First-principles data

formula; space group; system; functional; remark; mean electron mass [m_e]
NaLiTaVO6; #146; -; LDA; -; 2.35
ordered AsTa0.5Nb0.5O4; #6; -; PBEsol; -; 1.48
Na3OCl; #221; +2% isotropic strain within the (111) plane; PBEsol; -; 0.35
tetragonal perovskite PbTiO3; -; +0.8% isotropic strain within the (110) plane; LDA; doubtful; 0.73
monoclinic ZrO2; -; +1.5% isotropic strain within the (001) plane; BLYP; doubtful; 1.54
Pb2TiSnO6; #25; -1.5% isotropic strain within the (100) plane; PBE; -; 0.61
Si3Ge3N8; Pm; -; r2SCAN; -; 0.37
IF3; #36; +3% shear deformation between [001] and [010]; LDA; -; 3.05
orthorhombic SiSe2; -; -; LDA; doubtful: it relaxed to a cell whose proportions differ from the given one's by over 8%; 0.49
HfPtS4; P2/m; -; PBE+D3(BJ); -; 0.43
GaAl2BAs4; #6; -; r2SCAN; -; 0.20
GaSbO4; #152; -; PBE; -; 0.41
SrAl2HfO6; #123; -; r2SCAN; -; 0.60
Sb4S3Se3; P21/m; -; r2SCAN+D3(BJ); -; 0.34
PbZnSSe; #156; at 4 GPa; PBE; -; 0.69
Hf3GeO8; P-43m; +2% biaxial strain in the (111) plane, other dimensions held; PBE; -; 1.53